Calculated properties

amorphous InGaZnO4, In atom (bonded to 5 O; 3.10 Å from the defect) at an O vacancy holding one H (charge -1; as H on metal; the missing O was bonded to 3 In; nearest metals In at 1.9 Å, In at 2.0 Å, In at 2.2 Å, Zn at 3.0 Å and In at 3.1 Å) | LAK on r2SCAN geometries (remark: such values missed their lab check, which had only other elements; a learned potential made the glass; it may ionize in a larger cell; metals trap two of the electrons, and in HSE06 such forms are almost never as stable as charge +1) | quadrupole coupling constant C_Q of ¹¹⁵In: 268 MHz